Computed values

gaseous SnCl3(NiPr2), name: trichloro(diisopropylamido)tin
functional: G0W0@ωB97X-D3(BJ)//ωB97X-D3(BJ)
remark: not checked against measurements
binding energy of occupied level 26 (counted from the highest, with levels of like energy grouped): 25.2 eV
binding energy of occupied level 27 (counted from the highest, with levels of like energy grouped): 25.5 eV
binding energy of occupied level 28 (counted from the highest, with levels of like energy grouped): 28.1 eV